{"formula": "Co2SiP", "sg": "P21/c", "case": "(010) facet, spin polarisation off", "xc": "DFT-r2SCAN", "surface formation energy [J m-2]": 2.18}
{"formula": "CdCu2SiTeS3", "sg": "Cm", "case": "(111) facet", "xc": "DFT-r2SCAN", "surface formation energy [J m-2]": 0.41}
{"formula": "Sr16Bi8Sc6InIrO48", "sg": "P-1", "xc": "r2SCANh", "calculated band gap [eV]": 1.37}
{"formula": "titanium tantalum oxide (Ti2TaO3)", "sg": "P-62m", "xc": "DFT-r2SCAN", "remark": "the magnetic order is undecided", "largest site-resolved magnetic moment [Bohr magnetons]": 0.18, "saturation magnetization [T]": 0.00, "Fermi-level spin polarization magnitude [%]": 0.00, "energetic preference for ferromagnetism over the lowest-lying alternative ordering [meV per magnetic atom]": 0.0}
{"formula": "TiLuO3 perovskite", "case": "point defect V_Lu×", "xc": "DFT-r2SCAN", "vacancy-induced Δμ_tot [Bohr magnetons]": -3}
{"formula": "mercury vanadium oxide (HgVO3)", "sg": "P-1", "xc": "r2SCAN+rVV10", "shear elastic modulus [GPa]": 22, "Young's modulus [GPa]": 59}
{"formula": "Ga7Ti16C8Br", "sg": "P-6m2", "xc": "DFT-r2SCAN", "V/N [Å³ per atom]": 13.7}
{"formula": "sodium mercury telluride (Na4HgTe2)", "sg": "P4/mmm", "case": "point defect V_Te×, Te-rich growth conditions", "xc": "r2SCAN+rVV10", "formation enthalpy [eV]": 3.48}
{"formula": "cesium titanium tantalum sulfide (CsTiTa2S6)", "sg": "P63/mcm", "case": "(11-23) facet", "xc": "DFT-r2SCAN", "surface formation energy [J m-2]": 0.33}
{"formula": "Ta-Pd-Cu compound TaPd2Cu", "sg": "I4/mmm", "xc": "DFT-r2SCAN", "density [g/cm^3]": 13.08, "cohesive energy (E_coh) [eV per atom]": 5.33, "Fermi-level density of states [per eV per atom]": 0.445}
{"formula": "aluminum boride (AlB2)", "sg": "P6/mmm", "xc": "DFT-PBEsol", "V/N [Å³ per atom]": 8.5}
{"formula": "Ca-Pt compound Ca5Pt3", "sg": "P63/mcm", "case": "(10-12) facet", "xc": "DFT-r2SCAN", "workfunction [eV]": 2.81}